harmonic transition-state theory on rev-vdW-DF2 gives the reaction Rh(CH2CHCHCH2)(Cp)* + O* → Rh(CH2CHCCH2)(Cp)* + OH* on Rh(211) (remark: this method missed its lab check on barriers) a log10 of the site-normalized forward rate constant in s⁻¹ at unit coverages, 200 °C of 0.8, a log10 of the site-normalized forward rate constant in s⁻¹ at unit coverages, 300 °C of 2.8, a log10 of the site-normalized forward rate constant in s⁻¹ at unit coverages, 400 °C of 4.2 and a log10 of the reverse rate constant in s⁻¹ at 300 °C, per site at unit coverages of -4.5.
harmonic transition-state theory on RPBE//rev-vdW-DF2 gives the fragmentation of adsorbed Ti(CH3)Cl into TiCl and CH3 adspecies on Al-terminated Al3Ti(110) a log10 of the forward rate constant in s⁻¹ at 200 °C of 7.0, a log10 of the forward rate constant in s⁻¹ at 300 °C of 8.2, a log10 of the forward rate constant in s⁻¹ at 400 °C of 9.0 and a log10 of the reverse rate constant in s⁻¹ at 300 °C, per site at unit coverages of 8.5.
harmonic transition-state theory on RPBE//rev-vdW-DF2 predicts that CH3C(C)C(CC)CHCHCC(a) → CCCHCHCCC(a) + CH3CC(a) on the ruthenium (0001) surface has a log10 of the forward rate constant in s⁻¹ at 200 °C of 4.7, a log10 of the forward rate constant in s⁻¹ at 300 °C of 6.2, a log10 of the forward rate constant in s⁻¹ at 400 °C of 7.4 and a log10 of the reverse rate constant in s⁻¹ at 300 °C, per site at unit coverages of 3.4.
harmonic transition-state theory on RPBE//rev-vdW-DF2 predicts that the reaction Ti(NH2)Cl2* → Ti(NH2)Cl* + Cl* on N/Ti-terminated TiN(100) has a log10 of the forward rate constant in s⁻¹ at 200 °C of 3.4, a log10 of the forward rate constant in s⁻¹ at 300 °C of 5.0, a log10 of the forward rate constant in s⁻¹ at 400 °C of 6.1 and a log10 of the reverse rate constant in s⁻¹ at 300 °C, per site at unit coverages of 9.5.
harmonic transition-state theory on rev-vdW-DF2 gives the reaction Ti(N(CH3)2)2Cl2* → Ti(CH3NCH2)(N(CH3)2)Cl2* + H* on Al-terminated γ-TiAl(110) (remark: this method missed its lab check on barriers) a log10 of the forward rate constant in s⁻¹ at 200 °C of 0.7, a log10 of the forward rate constant in s⁻¹ at 300 °C of 2.9, a log10 of the forward rate constant in s⁻¹ at 400 °C of 4.5, a log10 of the reverse rate constant in s⁻¹ at 300 °C, per site at unit coverages of 1.5 and a base-10 logarithm of the reactive sticking coefficient at 300 °C of -0.1.
harmonic transition-state theory on optB88-vdW//rev-vdW-DF2 predicts that Co(CO)(ads) → Co(ads) + CO(ads) on CoSi2(110) with mixed Co/Si termination (remark: the same calculation in rev-vdW-DF2 missed its lab check on barriers) has a log10 of the forward rate constant in s⁻¹ at 200 °C of 6.5, a log10 of the forward rate constant in s⁻¹ at 300 °C of 7.6, a log10 of the forward rate constant in s⁻¹ at 400 °C of 8.3 and a log10 of the reverse rate constant in s⁻¹ at 300 °C, per site at unit coverages of 5.7.
harmonic transition-state theory on r²SCAN+rVV10//rev-vdW-DF2 gives CO2(a) → CO(a) + O(a) on RhAl(110)-Al/Rh (remark: the same calculation in rev-vdW-DF2 missed its lab check on barriers) a log10 of the forward rate constant in s⁻¹ at 200 °C of 9.5, a log10 of the forward rate constant in s⁻¹ at 300 °C of 10.2, a log10 of the forward rate constant in s⁻¹ at 400 °C of 10.7, a log10 of the reverse rate constant in s⁻¹ at 300 °C, per site at unit coverages of -2.9 and a base-10 logarithm of the reactive sticking coefficient at 300 °C of -1.5.
harmonic transition-state theory on rev-vdW-DF2 gives the reaction CCHCHCHCHO* → CCHCHCHCO* + H* on Ni(111) (remark: this method missed its lab check on barriers) a log10 of the forward rate constant in s⁻¹ at 200 °C of 8.1, a log10 of the forward rate constant in s⁻¹ at 300 °C of 9.0, a log10 of the forward rate constant in s⁻¹ at 400 °C of 9.7 and a log10 of the reverse rate constant in s⁻¹ at 300 °C, per site at unit coverages of 5.2.